{"formula": "methylated amorphous SiO2 (a model of SiOCH), with 2.8 Si-CH3 and 1.4 OH per nm²", "case": "reaction O-H* + Ru(EtCp)2 → O-Ru(EtCp)* + EtCpH (Ru(EtCp)2 = bis(ethylcyclopentadienyl)ruthenium) at a full inhibitor layer of 1,3-diisopropylimidazol-2-ylidene (bound by IiPr + H* → C9H17N2*; 0.7 per nm²), 1.45 nm² cell", "xc": "HSE06-D3(BJ)//r2SCAN+rVV10", "remark": "not checked against measurements; one patch of a glass that a learned potential made; the slab may have a lower form", "transition-state energy (relative to the separated reactants) [eV]": 2.23, "activation barrier (from the adsorbed state) [eV]": 3.13, "shift of the transition-state energy by the inhibitor (inhibited less uninhibited surface, each at its best site) [eV]": 0.99, "reaction energy (from the separated reactants to the adsorbed products) [eV]": 1.56, "reaction energy (from the separated reactants to the separated products) [eV]": 2.75}